tetragonal Ba2Zn3GaAl4 (P-4m2, tetragonal)
functional: DFT-r2SCAN
magnitude of C_Q(Ga): 25.3 MHz
frequency of the uppermost Ga NQR line: 12.6 MHz

tetragonal La2Rh3InAs4 (P-4m2, tetragonal)
functional: DFT-r2SCAN
magnitude of C_Q(In): 62.5 MHz
frequency of the uppermost In NQR line: 10.4 MHz